DFT results

AgAlSSe in Cc, no. 9 by PBEsol -> shortest interatomic contact 2.272 Å
BaPtSi₃ in I4mm, no. 107, (100) facet, film 8.8 angstroms in thickness by LDA -> work function φ 3.59 eV